Calculated properties

Task: estimate the DFT-r2SCAN result for Pr2GaSbO7 [Imma].
Answer: formation energy per atom -2.69 eV per atom

Q: What does r2SCAN+U give for Cs2 Cu1 O12 Pu3 [P-1]?
A: The formation energy per atom is -2.20 eV per atom.

Q: What does r2SCAN+rVV10 give for C10H16N4O8P2 [P-1]?
A: The formation energy per atom is -0.70 eV per atom.

Q: What does r2SCAN+U give for MnInF3 [Ama2]?
A: The formation energy per atom is -2.40 eV per atom.

Q: What does DFT-r2SCAN give for Au7 Mg1 [Fm-3m]?
A: The formation energy per atom is -0.18 eV per atom.

Q: What does r2SCAN+rVV10 give for Cs1 Mg1 S3 Tm1 [Cmcm]?
A: The formation energy per atom is -1.98 eV per atom.

Q: What does r2SCAN+rVV10 give for Ba1 Br5 La1 [C2/c]?
A: The formation energy per atom is -2.40 eV per atom.

Task: estimate the r2SCAN+U result for Co1 H1 Li1 O5 S1 [P2_1/c].
Answer: formation energy per atom -1.69 eV per atom

Q: What does DFT-r2SCAN give for Cs1 Ga1 O2 [Cmce]?
A: The formation energy per atom is -2.00 eV per atom.

Task: estimate the DFT-r2SCAN result for BaAu6Si2 [P4/mmm].
Answer: formation energy per atom -0.30 eV per atom

Q: What does r2SCAN+rVV10 give for Br2 Cu2 O4 Yb3 [I4/mmm]?
A: The formation energy per atom is -2.21 eV per atom.

Task: estimate the DFT-r2SCAN result for SrCaPdGa [Amm2].
Answer: formation energy per atom -0.59 eV per atom

Q: What does DFT-r2SCAN give for Co1 Ni5 [C2/m]?
A: The formation energy per atom is 0.00 eV per atom.

Task: estimate the r2SCAN+rVV10 result for Cs2 Se5 [P2_12_12_1].
Answer: formation energy per atom -0.75 eV per atom

Q: What does r2SCAN+U+rVV10 give for Bi1 Cl8 Fe2 [C2/m]?
A: The formation energy per atom is -1.01 eV per atom.

Task: estimate the DFT-r2SCAN result for Ba3 Pd2 Zn4 [C2/m].
Answer: formation energy per atom -0.40 eV per atom